| Compound | Case | Functional | Remark | Polarization P from ionic displacements and formal charges [μC/cm²] |
|---|---|---|---|---|
| CaTiO<sub>3</sub> (perovskite) | (001) film, -1% epitaxial strain, Pm phase, pseudocubic setting a ≤ b | r²SCAN+rVV10 | not checked against measurements; functionals disagree on whether it's polar; the cell is polar, so this may be a frozen ferroelectric's response | 6.5 |
| a (001) superlattice of perovskite SrTiO3 and BaTiO3 | 2 and 2 cation planes in turn, stress-free, space group Cm, pseudocubic axes a ≤ b | r²SCAN+rVV10 | not checked against measurements; the cell is polar, so this may be a frozen ferroelectric's response; omits the quantum motion that keeps real SrTiO3 non-polar | 18.7 |
| perovskite SrTiO3 with 1 La for Sr and 1 Al for Ti in 4 formula units | lowest arrangement found, (001) film clamped to the lattice of SrRuO3, space group P1, pseudocubic axes a ≤ b | r²SCAN+rVV10 | not checked against measurements; for one orientation of the dopants; the cell is polar, so this may be a frozen ferroelectric's response; omits the quantum motion that keeps real SrTiO3 non-polar; includes local shifts around the defects | 4.4 |
| perovskite-structured SrTiO<sub>3</sub> with 1 vacancy on the Ti sublattice and 2 on the O sublattice per 4 f.u. | lowest-energy configuration found, zero stress, space group P1, pseudocubic axes with a ≤ b ≤ c | DFT-PBEsol | not checked against measurements; functionals disagree on whether it's polar; the cell is polar, so this may be a frozen ferroelectric's response; omits the quantum motion that keeps real SrTiO3 non-polar; includes local shifts around the defects | 16.8 |